Simulation summary

Within r2SCAN+rVV10 shifted to the HSE06 gap, Cs2SrCaBr6 (Fm-3m) is found to have a photon energy hν at the 10 per micron onset of direct absorption of 6.37 eV, a direct absorption coefficient at 589 nm of 0.00 per μm and a maximum theoretical PV efficiency for a 0.5-micrometer-thick absorber (direct absorption only) of 0.0 %.
Within r2SCAN+rVV10 shifted to the HSE06 gap, Fr₂NaLaCl₆ (Fm3̄m) is found to have a photon energy hν at the 10 per micron onset of direct absorption of 6.68 eV, a direct absorption coefficient at 589 nm of 0.00 per μm and a maximum theoretical PV efficiency for a 0.5-micrometer-thick absorber (direct absorption only) of 0.0 %.
Within r2SCAN shifted to the HSE06 gap, Ho₃Al₅O₁₂ (Ia3̄d) is found to have a photon energy hν at the 10 per micron onset of direct absorption of 7.53 eV, a direct absorption coefficient at 589 nm of 0.00 per μm and a maximum theoretical PV efficiency for a 0.5-micrometer-thick absorber (direct absorption only) of 0.0 %.
Rb2LiScBr6 (Fm-3m) was studied in r2SCAN+rVV10 shifted to the HSE06 gap, where its photon energy hν at the 10 per micron onset of direct absorption equals 4.74 eV, its direct absorption coefficient at 589 nm equals 0.00 per μm and its maximum theoretical PV efficiency for a 0.5-micrometer-thick absorber (direct absorption only) equals 0.0 %.
Cs₄CdU₃O₁₂ (Im3̄m) was studied in r2SCAN shifted to the HSE06 gap, where its photon energy hν at the 10 per micron onset of direct absorption equals 4.12 eV, its direct absorption coefficient at 589 nm equals 0.00 per μm and its maximum theoretical PV efficiency for a 0.5-micrometer-thick absorber (direct absorption only) equals 0.3 %.
Within r2SCAN shifted to the HSE06 gap, NaPb₂IO₆ (Fm3̄m) is found to have a photon energy hν at the 10 per micron onset of direct absorption of 5.00 eV, a direct absorption coefficient at 589 nm of 0.00 per μm and a maximum theoretical PV efficiency for a 0.5-micrometer-thick absorber (direct absorption only) of 0.0 %.
Within r2SCAN+rVV10 shifted to the HSE06 gap, Fr₂NaGdBr₆ (Fm3̄m) is found to have a photon energy hν at the 10 per micron onset of direct absorption of 6.50 eV, a direct absorption coefficient at 589 nm of 0.00 per μm and a maximum theoretical PV efficiency for a 0.5-micrometer-thick absorber (direct absorption only) of 0.0 %.
Within r2SCAN shifted to the HSE06 gap, Cs₂ZnOs(CN)₆ (Fm3̄m) is found to have a photon energy hν at the 10 per micron onset of direct absorption of 5.74 eV, a direct absorption coefficient at 589 nm of 0.00 per μm and a maximum theoretical PV efficiency for a 0.5-micrometer-thick absorber (direct absorption only) of 0.0 %.
Rb2CdVCl6 (Fm-3m) was studied in r2SCAN+U+rVV10 shifted to the HSE06 gap, where its photon energy hν at the 10 per micron onset of direct absorption equals 5.76 eV, its direct absorption coefficient at 589 nm equals 0.00 per μm and its maximum theoretical PV efficiency for a 0.5-micrometer-thick absorber (direct absorption only) equals 0.1 %.
Within r2SCAN shifted to the HSE06 gap, Ra₂CdWO₆ (Fm3̄m) is found to have a photon energy hν at the 10 per micron onset of direct absorption of 4.96 eV, a direct absorption coefficient at 589 nm of 0.00 per μm and a maximum theoretical PV efficiency for a 0.5-micrometer-thick absorber (direct absorption only) of 0.0 %.
C₁₀H₁₆Cl₅Cu₃N₄Se₂ (C2/c) was studied in r2SCAN+rVV10 shifted to the HSE06 gap, where its photon energy hν at the 10 per micron onset of direct absorption equals 1.71 eV and its maximum theoretical PV efficiency for a 0.5-micrometer-thick absorber (direct absorption only) equals 27.2 %.
Rb₄SrNp₃O₁₂ (Im3̄m) was studied in r2SCAN shifted to the HSE06 gap, where its photon energy hν at the 10 per micron onset of direct absorption equals 4.32 eV, its direct absorption coefficient at 589 nm equals 0.00 per μm and its maximum theoretical PV efficiency for a 0.5-micrometer-thick absorber (direct absorption only) equals 0.0 %.